Relaxed structures from a DFT study of interstitial C at the 90° Shockley partial in Ge (Fd-3m)

They can include metastable forms and reference structures, such as a clean host or a free molecule. Learned potentials proposed many of the starting structures, and made any amorphous part.

The defect in the dipole's cell (CGe576, charge -1, net moment 1 μB), relaxed in r2SCAN:
577
Lattice="19.6782 -19.7375 0.0104 21.9969 19.7375 -0.0297 0 0 16.0607" pbc="T T T"
Ge 20.5 -16.857 0.023
Ge 22.781 -16.02 0.019
Ge 15.733 -13.564 0.018
Ge 22.691 -13.562 0.013
Ge 18.052 -12.737 0.019
Ge 24.968 -12.698 0.008
Ge 11.011 -10.302 0.021
Ge 18.024 -10.268 0.014
Ge 24.939 -10.258 0.003
Ge 20.346 -9.448 0.011
Ge 20.381 -6.984 0.011
Ge 15.735 -6.159 0.006
Ge 22.706 -6.158 0.006
Ge 29.55 -6.234 0.003
Ge 8.613 -6.146 0.013
Ge 29.553 -3.807 -0.007
Ge 8.529 -3.669 0.003
Ge 15.838 -3.689 0.007
Ge 22.815 -3.696 0.009
Ge 3.828 -2.877 0.023
Ge 18.213 -2.879 0.008
Ge 25.15 -2.872 -0.001
Ge 18.532 -0.426 0.019
Ge 1.119 0.414 0.046
Ge 20.872 0.414 0.011
Ge 35.513 2.833 0.013
Ge 7.672 2.92 -0.001
Ge 21.155 2.868 0.006
Ge 14.355 3.02 0.018
Ge 30.62 3.595 0.004
Ge 23.503 3.698 0.009
Ge 37.822 3.707 0.001
Ge 16.659 3.763 0.004
Ge 30.651 6.092 -0.005
Ge 16.721 6.198 0.002
Ge 23.61 6.16 0.002
Ge 33.004 6.928 -0.001
Ge 19.025 7.008 -0.002
Ge 25.953 6.971 0.007
Ge 25.983 9.441 -0.001
Ge 19.046 9.457 -0.003
Ge 14.466 10.223 -0.01
Ge 21.35 10.283 -0.009
Ge 28.317 10.257 0.008
Ge 14.448 12.644 -0.004
Ge 21.314 12.74 -0.013
Ge 28.291 12.736 -0.004
Ge 23.619 13.567 -0.01
Ge 23.522 16.027 -0.01
Ge 31.848 -3.098 0.052
Ge 3.489 -0.414 0.09
Ge 7.951 0.451 0.079
Ge 32.295 -0.732 0.319
Ge 13.92 0.642 0.278
Ge 11.602 0.652 1.31
Ge 34.499 -0.79 1.406
Ge 11.041 3.005 1.843
Ge 12.199 -6.085 1.947
Ge 12.235 -3.579 1.878
Ge 35.2 -3.083 1.9
Ge 8.712 7.07 1.938
Ge 17.036 -16.85 2.032
Ge 19.334 -16.015 2.031
Ge 19.234 -13.556 2.025
Ge 26.122 -13.525 2.002
Ge 14.505 -12.794 2.026
Ge 21.537 -12.728 2.019
Ge 14.504 -10.298 2.015
Ge 21.507 -10.27 2.016
Ge 28.37 -10.247 1.981
Ge 16.843 -9.461 2.024
Ge 30.679 -9.488 2.002
Ge 9.841 -9.443 2.03
Ge 23.811 -9.431 2.014
Ge 30.666 -7.069 2.009
Ge 16.881 -6.981 2.026
Ge 23.845 -6.978 2.015
Ge 9.846 -6.932 2.016
Ge 32.978 -6.362 2.03
Ge 19.227 -6.167 2.021
Ge 26.155 -6.155 2.003
Ge 32.962 -3.966 2.035
Ge 5.033 -3.688 2.037
Ge 19.34 -3.699 2.026
Ge 26.252 -3.701 2.014
Ge 21.693 -2.871 2.019
Ge 28.57 -2.901 2.022
Ge 7.355 -2.826 2.047
Ge 14.679 -2.817 1.99
Ge 22.003 -0.418 2.01
Ge 28.819 -0.443 2.024
Ge 17.489 0.422 2.041
Ge 24.397 0.399 1.983
Ge 39.342 0.42 2.003
Ge 31.721 2.757 2.05
Ge 4.262 2.887 2.02
Ge 17.718 2.878 2.015
Ge 24.668 2.856 2.001
Ge 34.18 3.512 2.022
Ge 27.062 3.634 2.003
Ge 20.04 3.705 2.012
Ge 6.506 3.771 1.984
Ge 13.27 3.902 1.998
Ge 34.166 6.039 2.007
Ge 27.132 6.117 2
Ge 20.145 6.163 2.005
Ge 13.297 6.307 2.007
Ge 29.495 6.912 2.029
Ge 15.609 7.034 2.008
Ge 22.466 6.995 2.005
Ge 29.509 9.418 2.011
Ge 15.612 9.461 2.011
Ge 22.499 9.457 2.002
Ge 17.901 10.287 2.004
Ge 24.821 10.281 2.002
Ge 17.86 12.733 2
Ge 24.794 12.748 2
Ge 20.15 13.558 1.994
Ge 27.116 13.58 2.003
Ge 20.048 16.008 1.989
Ge 22.326 16.851 1.994
Ge 21.999 19.313 2.016
Ge 15.175 -0.385 2.086
Ge 4.664 0.435 2.096
Ge 7.081 -0.354 2.203
Ge 31.143 0.343 2.156
C 34.248 -0.256 3.216
Ge 11.74 -0.356 3.612
Ge 11.131 -2.765 3.913
Ge 9.886 3.859 3.864
Ge 9.873 6.282 3.921
Ge 20.512 -16.845 4.039
Ge 22.792 -16.001 4.036
Ge 15.733 -13.571 4.03
Ge 22.698 -13.547 4.027
Ge 18.053 -12.741 4.031
Ge 24.986 -12.708 4.019
Ge 11.008 -10.313 4.033
Ge 18.028 -10.276 4.026
Ge 24.957 -10.258 4.017
Ge 20.35 -9.452 4.023
Ge 13.335 -9.432 4.014
Ge 27.252 -9.423 3.997
Ge 20.388 -6.99 4.022
Ge 27.277 -6.983 4.011
Ge 13.353 -6.926 3.989
Ge 22.709 -6.155 4.021
Ge 29.585 -6.189 4.014
Ge 8.683 -6.058 4.033
Ge 15.715 -6.131 4.03
Ge 22.826 -3.698 4.021
Ge 29.631 -3.748 4.045
Ge 36.294 -3.712 4.01
Ge 15.791 -3.649 4.037
Ge 8.67 -3.535 4.026
Ge 31.95 -3.015 4.039
Ge 3.796 -2.886 4.034
Ge 18.187 -2.864 4.031
Ge 25.153 -2.867 4.025
Ge 32.476 -0.598 3.99
Ge 3.467 -0.422 4.045
Ge 25.462 -0.419 4.025
Ge 38.151 -0.439 3.957
Ge 1.137 0.427 4.025
Ge 20.872 0.415 4.034
Ge 28.176 2.786 4.042
Ge 14.292 2.909 3.981
Ge 21.166 2.87 4.014
Ge 35.497 2.852 4.038
Ge 7.621 3.019 4.017
Ge 16.606 3.709 4.016
Ge 23.517 3.696 4.005
Ge 37.816 3.703 4.007
Ge 16.699 6.163 4.013
Ge 23.622 6.164 4.005
Ge 33 6.912 4.021
Ge 19.008 6.985 4.01
Ge 25.968 6.977 4.001
Ge 12.16 7.078 4.011
Ge 19.035 9.437 4.004
Ge 12.153 9.497 4.014
Ge 26.002 9.457 4.002
Ge 14.469 10.247 4.026
Ge 21.339 10.272 4.008
Ge 28.342 10.289 4.009
Ge 14.448 12.669 4.044
Ge 21.303 12.73 4.004
Ge 28.339 12.788 4.004
Ge 16.703 13.566 4.005
Ge 23.606 13.556 4.004
Ge 23.498 16.014 4.001
Ge 18.886 16.852 3.989
Ge 18.5 -0.411 4.086
Ge 27.833 0.329 4.12
Ge 14.034 0.447 4.065
Ge 30.61 3.543 4.109
Ge 30.651 6.054 4.063
Ge 35.772 0.401 4.201
Ge 8.05 0.63 4.304
Ge 10.36 0.642 5.346
Ge 10.921 2.985 5.871
Ge 17.019 -16.86 6.047
Ge 19.323 -16.025 6.047
Ge 19.228 -13.563 6.041
Ge 26.127 -13.501 6.039
Ge 14.544 -12.749 6.037
Ge 21.533 -12.733 6.037
Ge 14.524 -10.269 6.02
Ge 21.504 -10.273 6.033
Ge 28.392 -10.243 5.996
Ge 9.836 -9.449 6.039
Ge 16.858 -9.449 6.03
Ge 23.808 -9.436 6.023
Ge 30.689 -9.436 6.025
Ge 16.892 -6.979 6.026
Ge 23.844 -6.983 6.026
Ge 30.688 -7.009 6.032
Ge 9.844 -6.942 6.036
Ge 19.235 -6.166 6.026
Ge 26.152 -6.152 6.017
Ge 12.192 -6.093 6.013
Ge 5.015 -3.711 6.028
Ge 19.347 -3.705 6.025
Ge 26.268 -3.708 6.024
Ge 12.221 -3.589 5.987
Ge 21.694 -2.872 6.023
Ge 7.317 -2.822 6.021
Ge 28.555 -2.82 6.029
Ge 21.986 -0.419 6.028
Ge 29.256 -0.448 6.015
Ge 24.32 0.416 6.01
Ge 39.333 0.409 5.96
Ge 4.272 2.904 6.032
Ge 17.706 2.87 6.026
Ge 24.639 2.87 6.021
Ge 13.232 3.745 5.997
Ge 20.037 3.696 6.018
Ge 27.014 3.681 6.021
Ge 6.521 3.8 6.045
Ge 27.109 6.148 6.019
Ge 34.218 6.126 6.037
Ge 13.267 6.191 6.002
Ge 20.144 6.158 6.016
Ge 29.467 6.946 6.037
Ge 15.576 6.988 6.02
Ge 22.469 6.982 6.013
Ge 8.735 7.06 5.954
Ge 15.596 9.427 6.029
Ge 22.499 9.445 6.011
Ge 29.499 9.438 6.022
Ge 17.892 10.261 6.006
Ge 24.821 10.265 6.011
Ge 17.859 12.708 5.995
Ge 24.789 12.733 6.007
Ge 20.143 13.56 6.008
Ge 27.108 13.56 6.009
Ge 20.045 16.018 6.005
Ge 22.329 16.856 6.007
Ge 22.026 19.325 6.001
Ge 32.991 -6.244 6.059
Ge 32.994 -3.817 6.084
Ge 35.201 -2.855 6.051
Ge 14.633 -2.816 6.069
Ge 6.804 -0.383 6.131
Ge 4.502 0.436 6.071
Ge 17.321 0.426 6.096
Ge 31.952 2.754 6.107
Ge 34.28 3.647 6.059
Ge 14.894 -0.347 6.204
Ge 34.94 -0.386 6.282
Ge 32.504 0.313 6.313
Ge 10.228 -0.389 7.624
Ge 10.852 -2.802 7.918
Ge 27.807 0.336 7.863
Ge 9.889 3.847 7.912
Ge 22.789 -16.014 8.049
Ge 15.738 -13.559 8.05
Ge 22.698 -13.555 8.043
Ge 18.056 -12.732 8.05
Ge 24.976 -12.687 8.038
Ge 18.025 -10.266 8.043
Ge 24.951 -10.245 8.033
Ge 13.341 -9.458 8.029
Ge 20.347 -9.446 8.039
Ge 27.251 -9.425 8.005
Ge 13.377 -6.969 8.004
Ge 20.379 -6.984 8.039
Ge 27.273 -6.986 8.02
Ge 15.731 -6.16 8.035
Ge 22.703 -6.157 8.032
Ge 29.577 -6.185 8.04
Ge 8.613 -6.145 8.04
Ge 36.334 -3.794 8.005
Ge 8.529 -3.668 8.03
Ge 15.834 -3.69 8.035
Ge 22.813 -3.698 8.034
Ge 29.598 -3.744 8.033
Ge 18.208 -2.881 8.032
Ge 25.14 -2.867 8.017
Ge 18.524 -0.428 8.039
Ge 25.435 -0.416 8.005
Ge 38.368 -0.431 8.034
Ge 20.859 0.414 8.021
Ge 28.157 2.792 8.012
Ge 7.673 2.922 8.027
Ge 21.153 2.867 8.03
Ge 14.357 3.019 8.045
Ge 30.586 3.557 8.04
Ge 23.5 3.699 8.028
Ge 37.829 3.714 8.038
Ge 16.662 3.761 8.03
Ge 30.638 6.065 8.033
Ge 16.723 6.197 8.027
Ge 23.61 6.161 8.027
Ge 9.866 6.27 7.962
Ge 32.984 6.931 8.029
Ge 12.164 7.046 8.001
Ge 19.026 7.009 8.022
Ge 25.952 6.972 8.03
Ge 25.982 9.441 8.025
Ge 12.16 9.469 8.003
Ge 19.046 9.46 8.018
Ge 14.463 10.256 8.033
Ge 21.351 10.282 8.017
Ge 28.317 10.254 8.032
Ge 21.314 12.739 8.013
Ge 28.291 12.734 8.022
Ge 16.727 13.511 8.009
Ge 23.619 13.566 8.015
Ge 23.52 16.026 8.014
Ge 18.902 16.836 8.025
Ge 20.509 -16.853 8.054
Ge 11.002 -10.3 8.052
Ge 31.916 -3.022 8.132
Ge 3.827 -2.876 8.05
Ge 3.5 -0.411 8.116
Ge 1.137 0.418 8.072
Ge 7.949 0.452 8.106
Ge 35.526 2.832 8.076
Ge 14.441 12.688 8.055
Ge 36.086 0.411 8.186
Ge 13.924 0.641 8.306
Ge 32.422 -0.675 8.634
Ge 11.604 0.651 9.338
Ge 12.235 -3.578 9.908
Ge 34.715 -0.632 9.859
Ge 11.042 3.004 9.871
Ge 26.125 -13.524 10.03
Ge 21.54 -12.728 10.049
Ge 14.5 -10.3 10.045
Ge 21.505 -10.271 10.043
Ge 28.377 -10.245 10.008
Ge 30.691 -9.494 10.024
Ge 23.807 -9.434 10.042
Ge 30.683 -7.078 10.026
Ge 23.835 -6.982 10.039
Ge 9.843 -6.927 10.045
Ge 19.22 -6.17 10.048
Ge 26.144 -6.161 10.027
Ge 12.198 -6.083 9.976
Ge 26.233 -3.708 10.028
Ge 35.22 -3.016 10.029
Ge 21.674 -2.874 10.039
Ge 14.68 -2.817 10.02
Ge 21.936 -0.416 10.045
Ge 28.711 -0.427 9.976
Ge 24.288 0.414 10.006
Ge 39.416 0.424 10.042
Ge 17.72 2.875 10.042
Ge 24.64 2.864 10.036
Ge 34.157 3.536 10.047
Ge 20.041 3.702 10.038
Ge 27.031 3.658 10.032
Ge 6.509 3.771 10.013
Ge 13.272 3.9 10.025
Ge 27.117 6.134 10.037
Ge 34.15 6.055 10.034
Ge 20.147 6.16 10.029
Ge 13.299 6.306 10.033
Ge 15.612 7.03 10.034
Ge 22.467 6.993 10.032
Ge 8.716 7.071 9.966
Ge 29.505 9.421 10.04
Ge 15.616 9.456 10.035
Ge 22.501 9.455 10.029
Ge 17.908 10.277 10.03
Ge 24.822 10.28 10.03
Ge 17.872 12.72 10.027
Ge 24.796 12.747 10.027
Ge 20.159 13.553 10.026
Ge 27.117 13.579 10.03
Ge 20.062 16.003 10.024
Ge 22.339 16.846 10.027
Ge 17.053 -16.853 10.062
Ge 19.344 -16.012 10.063
Ge 19.238 -13.555 10.054
Ge 14.5 -12.797 10.055
Ge 16.84 -9.464 10.053
Ge 9.835 -9.436 10.059
Ge 16.876 -6.984 10.055
Ge 32.976 -6.3 10.102
Ge 32.965 -3.883 10.136
Ge 5.035 -3.688 10.063
Ge 19.327 -3.703 10.053
Ge 28.543 -2.899 10.053
Ge 7.357 -2.826 10.075
Ge 15.177 -0.385 10.117
Ge 4.668 0.435 10.127
Ge 17.494 0.419 10.07
Ge 31.689 2.751 10.111
Ge 4.266 2.888 10.05
Ge 29.484 6.916 10.056
Ge 22.05 19.31 10.053
Ge 7.084 -0.355 10.231
Ge 31.022 0.348 10.333
Ge 11.741 -0.355 11.642
Ge 11.132 -2.764 11.943
Ge 35.78 0.35 11.883
Ge 9.886 3.855 11.893
Ge 9.872 6.277 11.949
Ge 24.978 -12.726 12.048
Ge 24.938 -10.283 12.045
Ge 27.23 -9.464 12.024
Ge 13.333 -9.43 12.043
Ge 27.23 -7.038 12.032
Ge 13.352 -6.924 12.019
Ge 29.539 -6.309 12.028
Ge 22.694 -6.165 12.046
Ge 29.558 -3.905 12.031
Ge 22.795 -3.707 12.043
Ge 25.113 -2.882 12.032
Ge 25.335 -0.423 12.034
Ge 38.19 -0.439 11.964
Ge 27.654 0.376 12.003
Ge 35.486 2.819 12.017
Ge 14.292 2.909 12.011
Ge 7.621 3.016 12.048
Ge 16.608 3.703 12.045
Ge 23.504 3.704 12.043
Ge 37.808 3.683 12.026
Ge 16.702 6.154 12.039
Ge 23.617 6.17 12.041
Ge 32.991 6.927 12.048
Ge 19.012 6.974 12.037
Ge 25.961 6.988 12.038
Ge 12.16 7.069 12.039
Ge 19.043 9.423 12.028
Ge 12.153 9.485 12.041
Ge 25.998 9.465 12.037
Ge 21.344 10.267 12.038
Ge 28.339 10.295 12.039
Ge 21.312 12.724 12.033
Ge 28.338 12.792 12.034
Ge 16.722 13.517 12.041
Ge 23.614 13.552 12.035
Ge 23.512 16.009 12.031
Ge 18.9 16.844 12.023
Ge 20.515 -16.85 12.071
Ge 22.793 -16.009 12.068
Ge 15.726 -13.585 12.056
Ge 22.691 -13.558 12.057
Ge 18.047 -12.751 12.058
Ge 11.004 -10.302 12.062
Ge 18.021 -10.284 12.055
Ge 20.342 -9.46 12.051
Ge 20.376 -6.998 12.05
Ge 8.683 -6.056 12.064
Ge 15.714 -6.131 12.061
Ge 36.331 -3.777 12.056
Ge 15.79 -3.649 12.069
Ge 8.671 -3.533 12.057
Ge 31.796 -3.027 12.139
Ge 3.807 -2.888 12.064
Ge 18.184 -2.865 12.064
Ge 3.483 -0.423 12.083
Ge 18.488 -0.411 12.128
Ge 1.158 0.426 12.068
Ge 14.036 0.447 12.097
Ge 20.853 0.418 12.084
Ge 28.147 2.812 12.069
Ge 21.157 2.873 12.051
Ge 30.593 3.571 12.148
Ge 30.637 6.077 12.097
Ge 14.472 10.227 12.051
Ge 14.457 12.644 12.07
Ge 8.049 0.628 12.336
Ge 31.218 -0.668 12.595
Ge 10.359 0.641 13.377
Ge 28.942 -0.648 13.79
Ge 10.92 2.983 13.903
Ge 14.526 -10.265 14.048
Ge 28.382 -10.259 14.026
Ge 26.118 -6.203 14.041
Ge 12.193 -6.091 14.044
Ge 26.171 -3.764 14.041
Ge 12.222 -3.588 14.019
Ge 28.474 -3.027 14.014
Ge 35.163 -2.922 14.035
Ge 34.927 -0.441 13.977
Ge 39.327 0.403 13.995
Ge 13.23 3.743 14.029
Ge 34.226 6.138 14.049
Ge 13.264 6.189 14.034
Ge 8.731 7.047 13.984
Ge 15.578 6.972 14.046
Ge 15.602 9.405 14.05
Ge 22.499 9.446 14.046
Ge 17.902 10.229 14.034
Ge 24.821 10.268 14.048
Ge 17.882 12.668 14.02
Ge 24.79 12.734 14.043
Ge 20.153 13.553 14.036
Ge 27.109 13.56 14.043
Ge 20.067 16.013 14.03
Ge 22.346 16.852 14.037
Ge 22.025 19.317 14.03
Ge 17.013 -16.867 14.071
Ge 19.317 -16.031 14.074
Ge 19.221 -13.57 14.07
Ge 26.122 -13.51 14.07
Ge 14.55 -12.744 14.062
Ge 21.526 -12.744 14.066
Ge 21.491 -10.286 14.062
Ge 23.793 -9.457 14.052
Ge 30.683 -9.466 14.055
Ge 9.837 -9.445 14.072
Ge 16.86 -9.448 14.06
Ge 16.893 -6.978 14.057
Ge 23.814 -7.008 14.053
Ge 30.675 -7.047 14.057
Ge 9.844 -6.939 14.069
Ge 32.983 -6.291 14.07
Ge 19.235 -6.167 14.059
Ge 32.949 -3.873 14.095
Ge 5.018 -3.712 14.062
Ge 19.345 -3.705 14.059
Ge 21.693 -2.872 14.058
Ge 7.319 -2.823 14.055
Ge 14.634 -2.815 14.103
Ge 21.984 -0.419 14.076
Ge 4.505 0.433 14.111
Ge 17.318 0.427 14.138
Ge 24.319 0.422 14.066
Ge 31.976 2.796 14.123
Ge 4.27 2.9 14.065
Ge 17.703 2.871 14.061
Ge 24.631 2.876 14.057
Ge 20.034 3.697 14.057
Ge 27.005 3.686 14.058
Ge 34.303 3.661 14.055
Ge 6.52 3.793 14.077
Ge 20.142 6.159 14.052
Ge 27.107 6.156 14.054
Ge 22.466 6.984 14.05
Ge 29.462 6.965 14.071
Ge 29.496 9.452 14.054
Ge 6.806 -0.385 14.169
Ge 14.892 -0.346 14.24
Ge 32.614 0.375 14.242
Ge 10.229 -0.389 15.657
Ge 27.971 0.338 15.92
Ge 9.888 3.845 15.944
Ge 27.237 -9.446 16.035
Ge 13.38 -6.966 16.035
Ge 27.248 -7.013 16.05
Ge 36.35 -3.839 15.976
Ge 10.852 -2.802 15.951
Ge 25.536 -0.427 16.005
Ge 38.304 -0.445 16.039
Ge 35.999 0.399 15.985
Ge 28.21 2.811 16.02
Ge 9.862 6.266 15.996
Ge 12.16 7.042 16.037
Ge 12.153 9.464 16.042
Ge 16.732 13.471 16.013
Ge 18.901 16.826 16.033
Ge 13.346 -9.455 16.059
